DFT results

Calculations on V$_2$CoNi (I4/mmm) with OFR2 yield a ρ$_{calc}$ of 8.01 g/cm3 and an electronic density of states at the Fermi level N(E$_F$) of 0.96 per eV per atom. Calculations on LiZrIrSn (F$\bar{4}$3m) with r2SCAN+rVV10 yield a bulk elastic modulus of 154 GPa.